According to PET-OMat-S (machine-learned potential), CdMg7S6Te2 (P3m1) has an elastic constant C44 of 12.95 GPa.
According to SCAN, SbAgSn2In2 (P-6m2) (remark: doubtful: the k-mesh, or the interpolation on it, may be too coarse) has a density of states within about 0.2 eV of the Fermi level of 0.360 states/eV per atom.
According to r2SCAN, CaAl2ZrO6 (P4/mmm, tetragonal) has a volume of 9.7 Å³/atom.
According to PET-MAD-S 1.6 (machine-learned potential), YSc2AlN4 (I-4m2) has a volume of 11.6 Å³/atom.